At the r²SCAN+rVV10 with HSE06 band edges level, Fm-3m AgCl(110) on Pnma CaSnO3(100), fit 2 shows a valence band offset (AgCl relative to CaSnO<sub>3</sub>) of 0.986 eV and a conduction band offset (AgCl relative to CaSnO<sub>3</sub>) of -0.863 eV.

According to r²SCAN+U, Fe<sub>2</sub>Na<sub>2</sub>GeO<sub>6</sub> [P4<sub>3</sub>] has a mean atomic volume of 15 Å^3/atom.

At the r²SCAN+rVV10 level, Bi<sub>2</sub>SiO<sub>5</sub>(100) covered by CdO(100) shows an interface separation energy of 1.36 J/m^2, a shortest nearest-neighbour distance across the interface of 2.15 Å and an interfacial dipole shift of -0.333 eV.

At the r²SCAN+rVV10 level, Fe(110) on top of ZnO(11−20) (wurtzite type) shows an interface spacing of 1.45 Å.

At the r²SCAN+rVV10 with HSE06 band edges level, a vertical PtSTe/MoTe<sub>2</sub> heterostructure of monolayers (remark: this method failed a lab check: barrier for holes) shows a valence band offset (MoTe<sub>2</sub> relative to PtSTe) of -0.0892 eV.

According to r²SCAN with HSE06 band edges, Mo on InGaAs2(110) (remark: this method failed a lab check: a barrier's change between two contacts on one III–V crystal; this method failed a lab check: a barrier's change between two nitrides or other such compounds on Si or Ge) has an electron injection barrier of -0.146 eV and a hole injection barrier of 0.665 eV.

At the r²SCAN+rVV10 level, tetragonal BaTiO<sub>3</sub>(100) covered by BaZrO<sub>3</sub>(110) shows an interface separation energy of 1.93 J/m^2, a shortest nearest-neighbour distance across the interface of 1.84 Å and an interfacial dipole shift of -0.195 eV.

According to r²SCAN+rVV10 with HSE06 band edges, the BeO(0001)A/ilmenite-type CaSnO<sub>3</sub>(0001) heterojunction has a valence band offset (BeO relative to CaSnO<sub>3</sub>) of 1.71 eV and a conduction band offset (BeO relative to CaSnO<sub>3</sub>) of 6.51 eV.